r2SCAN gives ZrSi2C3 (Imm2) a softest optical mode frequency at q = 0 (negative if unstable) of 177.1 cm⁻¹, an average lattice thermal conductivity at 300 K of 43.36 W/mK and a mean phonon thermal conductivity κph at 300 K, excluding phonon-isotope scattering of 47.25 W/mK.